1. Al2CoCuNi (space group P3m1): r2SCAN E_f -0.22 eV per atom
2. As3K4PRb8 (space group Imm2): SG4 E_f -0.20 eV per atom
3. Ge4IrPt (space group I41/amd): r2SCAN-L (remark: doubtful: it includes the strain energy of another functional's geometry) E_f -0.21 eV per atom
4. Ti2NbB4 (space group Immm): MACE-MPA-0 (machine-learned potential) E_f -0.88 eV per atom